## Bi3InS6 in R3m
optB86b-vdW results
V/N: 25.1 Å3/atom

## Ra8HfZr7O24 in I4/mmm
r2SCAN results
V/N: 15.3 Å3/atom

## Cu₈Ti₁₅TaO₄₀ in P1, triclinic
HSE06 results
V/N: 10.7 Å3/atom

## NbSn in P6₃/mmc, hexagonal
r2SCAN results
V/N: 23.1 Å3/atom

## MoSI in F4̄3m, cubic
r²SCAN+rVV10 results
V/N: 23.3 Å3/atom

## Y₂GaSe in P6₃/mmc, hexagonal
r²SCAN+rVV10 results
V/N: 25.0 Å3/atom

## Zn3Bi4Sb2 in P-1
r²SCAN+rVV10 results
V/N: 27.5 Å3/atom

## Zr₆Rh₇Al₁₆ in Fm3̄m, cubic
r2SCAN results
V/N: 15.9 Å3/atom